Calculated properties

An ordered monolayer of the phosphonic acid C12H27O3P (R-PO(OH)2 → RPO3H* + ½ H2, R = dodecyl) on clean Rh(111) single-crystal surface was studied in optB88-vdW on rev-vdW-DF2 geometries (remark: this kind of calculation missed its lab check), where its molecular areal density of lowest energy per molecule (candidates 3.22, 4.02 and 4.6) equals 4.02 molecules/nm².